When cubic intermetallic ThSc₂Mg [Fm3̄m, #225] is calculated with r2SCAN meta-GGA, the weighted surface energy γ̄ (Wulff shape) is 1.10 J/m2, the equilibrium crystal shape (ECS) flatness is 1, the elongation of the Wulff shape is 1, the particle sphericity from the Wulff construction is 0.98 and the 5 nm particle formation energy is 0.376 eV/atom.